Computed values

Q: What does HISS+SOC give for Ba8P4SO (C2/m)?
A: The directionally averaged hole effective mass (harmonic mean) is 0.771 m0 and the highest Gamma-point phonon wavenumber of the calculated cell is 356.7 1/cm.